First-principles data

compound; space group; method; net spin moment [μ_B/atom]
Ra₃PdSe₅; P2₁/m; r2SCAN+rVV10; 0.00
MnFe3B4; Pm; DFT-PBE; 0.69
SrCaRu4As4; Cmmm; DFT-r2SCAN; 0.00
Gd(OH)₂Br; P2₁/m; r2SCAN+rVV10; 0.00
CoCuBe₄; F4̄3m; DFT-r2SCAN; 0.00
SrBe₉O₁₀; R3; DFT-r2SCAN; 0.00
AgBiTe2; P3m1; rev-vdW-DF2; 0.00
Cs₄InSbCl₁₂; P4/mmm; r2SCAN+rVV10; 0.00